Fr2NbOF5 [I4mm, #107] | r2SCAN+rVV10 | ΔH_f -3.25 eV/atom
cesium palladium fluoride Cs2PdF4 [P4/mmm, #123] | r2SCAN+rVV10 | ΔH_f -2.41 eV/atom